Computed values

Al1 Bi1 Hf2 Pt2 (No. 122) by r2SCAN shifted to the HSE06 gap => ordinary-ray index of refraction at a wavelength of 589 nm 5.30, RI at 589 nm (along c) 5.53